r2SCAN predicts that Al2ZnSc3 (space group P4/mmm, no. 123) has a density of electronic states g(E) within roughly 0.4 eV on either side of the Fermi level of 0.521 states/eV per atom.
LDA gives MoNbZrN3 (space group P6_322, no. 182) a density of electronic states g(E) within roughly 0.4 eV on either side of the Fermi level of 0.303 states/eV per atom.
r²SCAN+SOC predicts that Al4W2Nb5Ti (space group I4mm, no. 107) (strained +1.2% in shear between [110] and [001]) has a density of electronic states g(E) within roughly 0.4 eV on either side of the Fermi level of 0.672 states/eV per atom, a strain energy Es of 0.509 meV per atom and a shearing stress (τ) of 0.831 GPa.
r2SCAN predicts that In3Zr3Mg2 (space group C222, no. 21) has a density of electronic states g(E) within roughly 0.4 eV on either side of the Fermi level of 0.821 states/eV per atom and a highest Gamma-point phonon wavenumber of the calculated cell of 285.1 cm^-1.
HSE06 gives NiIrW2 (space group Pmmm, no. 47) a density of electronic states g(E) within roughly 0.4 eV on either side of the Fermi level of 0.446 states/eV per atom and a highest Gamma-point phonon wavenumber of the calculated cell of 247.7 cm^-1.
PBEsol+SOC predicts that Cu3Au-type InNi3 has a density of electronic states g(E) within roughly 0.4 eV on either side of the Fermi level of 1.165 states/eV per atom, a highest spin moment of any atom of 0.250 μB and a magnitude of the largest atomic orbital magnetic moment of 0.020 μB.
MS0 gives Ga3PdIr2 (space group P4/mmm, no. 123) a density of electronic states g(E) within roughly 0.4 eV on either side of the Fermi level of 0.243 states/eV per atom.
PBEsol gives OsCuLa2Si6 (space group Amm2, no. 38) a density of electronic states g(E) within roughly 0.4 eV on either side of the Fermi level of 0.338 states/eV per atom, a shear modulus (VRH average) of 60.16 GPa, a Young's modulus E in the Hill approximation of 153.9 GPa, a highest Gamma-point phonon wavenumber of the calculated cell of 412.6 cm^-1, a mixing energy relative to LaCuSi3 and LaOsSi3 in the I4mm structure of -21.30 meV per atom and a ν_VRH of 0.279.
PBEsol predicts that PtBiS (space group P213) has a density of electronic states g(E) within roughly 0.4 eV on either side of the Fermi level of 0.445 states/eV per atom, a shear modulus (VRH average) of 37.07 GPa, a Young's modulus E in the Hill approximation of 100.2 GPa, a c11 of 173.7 GPa, a c12 of 82.28 GPa and a c44 of 32.21 GPa.
PBEsol predicts that Co4LuY3 (space group Cm, no. 8) has a density of electronic states g(E) within roughly 0.4 eV on either side of the Fermi level of 1.137 states/eV per atom, a shear modulus (VRH average) of 33.18 GPa, a Young's modulus E in the Hill approximation of 87.55 GPa, a highest Gamma-point phonon wavenumber of the calculated cell of 266.4 cm^-1, a mixing energy relative to YCo and LuCo in the Cmcm structure of 2.533 meV per atom and a ν_VRH of 0.319.
r2SCAN gives V3Cr4W5 (space group Imm2) a density of electronic states g(E) within roughly 0.4 eV on either side of the Fermi level of 0.547 states/eV per atom, a highest Gamma-point phonon wavenumber of the calculated cell of 314.7 cm^-1 and a mixing energy relative to VW3 and VCr3 in the Fm-3m structure of 45.02 meV per atom.
LDA predicts that TaMoCN (space group P31m, no. 157) has a density of electronic states g(E) within roughly 0.4 eV on either side of the Fermi level of 0.207 states/eV per atom.
r²SCAN+rVV10 predicts that Zn2Ni2Sr (space group Fmmm, no. 69) has a density of electronic states g(E) within roughly 0.4 eV on either side of the Fermi level of 0.490 states/eV per atom.
HSE06 gives CuPd3Mn2 (space group P4/mmm, no. 123) (remark: doubtful: it relaxed to a cell whose proportions differ from the given one's by over 8%) a density of electronic states g(E) within roughly 0.4 eV on either side of the Fermi level of 0.216 states/eV per atom and a highest spin moment of any atom of 4.499 μB.
r2SCAN gives Ti2Hf2SSe7 (space group P3m1, no. 156) (biaxially strained by -1% in the (0001) plane) a density of electronic states g(E) within roughly 0.4 eV on either side of the Fermi level of 0.192 states/eV per atom.
r²SCAN+D3(BJ)-ATM gives InB2N2P (space group P3m1) a density of electronic states g(E) within roughly 0.4 eV on either side of the Fermi level of 0.188 states/eV per atom.
HSE06 predicts that ScPdCu4 (space group F-43m) has a density of electronic states g(E) within roughly 0.4 eV on either side of the Fermi level of 0.469 states/eV per atom and a highest Gamma-point phonon wavenumber of the calculated cell of 322.7 cm^-1.
r2SCAN gives Ga6N2P2SbAs (space group P1) a density of electronic states g(E) within roughly 0.4 eV on either side of the Fermi level of 0.042 states/eV per atom.
BEEF-vdW predicts that Sc2C (space group R-3m) has a density of electronic states g(E) within roughly 0.4 eV on either side of the Fermi level of 0.742 states/eV per atom.
r²SCAN+rVV10 gives SnMn3Sc2 (space group C2/m, no. 12) a density of electronic states g(E) within roughly 0.4 eV on either side of the Fermi level of 0.805 states/eV per atom, a spin polarisation of the electronic states near the Fermi level of -40.05 % and a highest spin moment of any atom of 3.900 μB.
HSE06 gives Al3Ti6CN2 (space group C2/m, no. 12) (lattice parameters set to Hf6Al3CN2 values) a density of electronic states g(E) within roughly 0.4 eV on either side of the Fermi level of 0.483 states/eV per atom.
HISS predicts that Pb2SnSi (space group R3m, no. 160) has a density of electronic states g(E) within roughly 0.4 eV on either side of the Fermi level of 0.093 states/eV per atom.
r2SCAN gives Ga2ZnMgBa (space group F222, no. 22) a density of electronic states g(E) within roughly 0.4 eV on either side of the Fermi level of 0.471 states/eV per atom.
HSE06 predicts that InAu2Ca (space group I4/mmm, no. 139) has a density of electronic states g(E) within roughly 0.4 eV on either side of the Fermi level of 0.318 states/eV per atom.